Relaxed structures from a DFT study of one impact of a neutral 25 eV Xe atom on a rearranged form of amorphous SiO2 with F; incident along the normal, aimed at a point 0.1 Å from the highest Si atom, on a line that passes 0.89 Å from F 0.8 Å above the top and 0.10 Å from Si 0.4 Å below the top

They can include metastable forms, forms that only their symmetry keeps from distorting, and reference structures, such as a clean host or a free molecule. Many lattices were held, and may come from another functional. Learned potentials proposed many of the starting structures, and made any amorphous part.

A slab after an impact (12 F, 12 H, 108 O and 58 Si atoms), relaxed in r2SCAN with the first 38 atoms held:
190
Lattice="11.8639 12.0409 0 -12.2324 12.0409 0 0 0 24.7" pbc="T T F"
H -5.553 8.504 2
H 6.495 8.504 2
H 1.397 2.37 2.221
H -0.609 11.547 2.235
H 1.212 14.411 2.221
H -6.341 16.294 2.189
H 5.707 16.294 2.189
H -0.793 23.588 2.235
O 0.269 11.59 2.618
O 0.085 23.631 2.618
O 0.771 2.226 2.933
O 0.587 14.267 2.933
O -4.071 15.686 3.092
O 7.977 15.686 3.092
H -1.415 4.226 3.212
H -1.599 16.267 3.212
Si -5.477 8.685 3.449
Si 6.571 8.685 3.449
Si -5.627 15.999 3.436
Si 6.421 15.999 3.436
O -4.856 10.182 3.744
O 7.192 10.182 3.744
Si -11.461 12.805 3.654
Si 0.587 12.805 3.654
H 2.94 4.14 3.884
H 2.756 16.181 3.884
Si -2.604 3.98 4.027
Si -2.789 16.021 4.027
O -4.499 7.546 4.092
O -6.972 8.57 4.086
O 5.076 8.57 4.086
O -6.291 14.709 4.147
O 5.757 14.709 4.147
O -4.683 19.587 4.092
O -9.996 12.446 4.21
O 2.052 12.446 4.21
O -5.744 17.223 4.481
O 6.304 17.223 4.481
O -3.18 12.248 4.509
O 8.966 12.056 4.618
O -3.101 17.459 4.707
O -0.354 0.852 4.82
O -2.956 5.389 4.794
O -0.56 12.883 4.79
O -2.353 2.623 4.88
Si -4.512 18.21 4.929
Si -4.382 6.175 4.999
Si 7.909 10.893 5.043
Si -4.115 10.978 4.965
O -2.473 14.748 4.958
O -8.261 10.661 5.097
O 3.928 10.74 5.134
Si -2.075 13.204 5.247
Si 2.858 4.323 5.338
Si 9.982 13.169 5.262
Si 2.502 16.318 5.285
Si -7.781 9.157 5.38
Si 4.306 9.203 5.38
Si -9.014 12.041 5.43
Si 3.063 12.102 5.449
O -7.8 13.093 5.606
Si -7.024 14.493 5.587
Si 4.965 14.671 5.578
O 2.197 17.865 5.577
O 4.169 13.261 5.655
O 2.723 20.365 5.675
O 2.911 8.456 5.813
O -3.068 10.04 5.768
O 1.521 3.615 5.9
O 2.945 5.871 5.895
O 8.744 9.803 5.935
O 1.276 15.458 5.931
O -8.077 15.659 5.947
O 3.921 15.859 5.905
O -5.299 11.48 5.986
O 6.73 11.487 6.024
O -4.494 18.441 6.5
O -4.67 6.299 6.566
Si 2.554 19.048 6.594
Si 2.542 7.179 6.707
O 5.291 8.851 6.681
O -6.847 9.014 6.72
O 6.042 14.903 6.74
O 2.223 11.887 6.823
O -9.946 11.982 6.757
O -5.966 14.646 6.778
O -2.068 13.104 6.882
O 9.931 13.139 6.896
O -0.744 3.436 7.159
O 1.07 7.163 7.323
Si 0.848 3.438 7.369
Si -2.965 9.674 7.355
O -0.903 15.425 7.43
O 3.945 18.775 7.395
O -3.345 3.307 7.46
O -3.141 8.102 7.456
O -3.528 15.255 7.524
Si 0.71 15.386 7.457
Si 8.96 9.765 7.553
Si -5.262 11.513 7.621
Si 6.733 11.69 7.649
Si -1.952 2.529 7.718
O 1.355 19.208 7.67
Si -2.131 14.459 7.813
O -1.509 10.165 7.87
Si -4.892 14.488 7.94
Si 7.103 14.722 7.901
Si -4.162 6.956 7.975
Si -6.993 7.951 7.974
Si -4.31 18.91 8.008
O -1.811 22.319 8.002
O 1.359 2.081 8.056
Si 5.251 8.084 8.095
O -4.232 10.374 8.128
O -4.571 12.906 8.085
O 7.32 13.121 8.063
O 1.222 14.014 8.117
O -3.51 20.3 8.051
O 3.625 7.394 8.191
Si -10.377 12.589 8.195
O 1.216 4.731 8.279
O 7.778 10.622 8.262
O -6.757 11.458 8.275
O 5.248 11.53 8.295
Si 1.723 12.489 8.256
O 1.205 16.647 8.346
O 6.329 6.952 8.409
Si 0.579 6.198 8.6
O -5.577 7.52 8.575
O -0.964 6.254 8.848
O 0.519 11.58 8.842
O -11.609 11.739 8.829
Si 0.816 18.162 8.786
O -0.8 18.342 8.858
O -3.442 5.999 9.012
O -3.46 17.995 9.025
O -9.047 12.615 9.113
O -7.856 8.595 9.18
Si -0.83 10.739 9.229
O -1.761 2.282 9.299
O 5.419 9.055 9.339
O 3.012 12.558 9.25
Si -1.071 22.975 9.301
O -2.087 14.141 9.398
O -5.382 14.971 9.405
O 6.633 15.22 9.365
Si -7.638 11.956 9.569
Si 4.485 12.045 9.661
O 1.529 6.767 9.81
Si -2.078 18.263 9.844
Si 3.081 7.003 9.865
O -1.979 11.614 9.986
Si -2.144 6.451 10.064
O 10.078 11.845 10.098
F 3.934 5.729 10.191
O -2.724 8.062 10.194
O -0.43 9.521 10.211
O 1.533 18.47 10.205
O -0.632 21.777 10.304
O -6.743 12.98 10.427
O 5.421 13.114 10.413
Si -2.504 13.037 10.515
Si 9.634 13.351 10.502
O -8.042 10.768 10.571
Si 6.61 14.205 10.635
Si -7.958 9.173 10.675
O 4.241 10.833 10.74
Si -5.474 13.937 10.665
O -2.183 19.623 10.715
O 3.492 8.229 10.805
Si 4.714 9.312 10.767
O -4.097 13.092 10.838
O 8.051 13.473 10.817
F -1.856 17.034 10.808
F -2.37 5.142 10.964
Si -1.441 8.555 11.09
O -0.896 7.062 11.264
O 2.573 20.641 11.373
Si -1.143 20.68 11.377
F -6.71 8.837 11.572
Si 1.605 19.369 11.55
F -1.439 1.728 11.792
F 5.72 9.03 11.939
F -1.761 13.359 11.866
F 6.244 15.029 11.921
F -5.784 14.777 11.959
O 0.136 19.898 11.966
F -1.846 9.427 12.353
F -1.915 21.375 12.558
F 2.158 18.471 12.719
